Calculated properties

| formula | symmetry | functional | result | expt. |
|---|---|---|---|---|
| YRhIn5 | P4/mmm | r2SCAN | volume per atom 22.8 Å3/atom | - |
| Lu2MgSnO6 | R3 | r2SCANh | formation enthalpy -3.06 eV per atom | - |
| FeGaRh2O6 | P-6m2 | r2SCAN+U | volume per atom 10.7 Å3/atom | - |
| Ba4CeMn3O12 | R-3m | r2SCAN | mass density 6.22 g/cm³; energy relative to competing phases -21 meV/atom; atomization energy per atom 5.64 eV per atom | - |
| LiAlC | F-43m | r2SCAN+rVV10 | mass density 2.61 g/cm³; energy relative to competing phases 27 meV/atom; atomization energy per atom 4.57 eV per atom | - |
| CuNiCl4 | I-4 | r2SCAN | mass density 2.98 g/cm³; atomization energy per atom 3.03 eV per atom | - |
| vanadium dioxide | Imma | r2SCAN+U | formation enthalpy -2.32 eV per atom | VO2 (α): formation enthalpy = -714.1 kJ/mol (298 K) |
| defect chalcopyrite zinc thiogallate | - | HSE06 | theoretical minimum vertical gap between the valence and conduction bands 3.61 eV | - |
| CsBa2Co2F9 | R3m | r2SCAN | maximum local moment m_max 2.57 μB; magnetization 0.00 T; energetic preference for ferromagnetism over the lowest-lying alternative ordering -26 meV per magnetic atom | - |
| Hf4C3Br2 | P-3m1 | r2SCAN+rVV10 | monolayer ionization potential 3.36 eV; vacuum-level shift from one side of a freestanding layer to the other 0.00 eV; theoretical band gap increase from bulk to freestanding monolayer 0.00 eV; areal magnetization of an isolated monolayer 0 μB per nm²; exfoliation energy 20.1 meV/Å² | - |
| Gd2MoO6 | Ccce | r2SCAN+rVV10 | net magnetic moment μ 0.00 μ_B/atom | - |
| LiMgAlF6 | P-31c | r2SCAN | shear elastic modulus 59.8 GPa; modulus of elasticity in tension 148 GPa | - |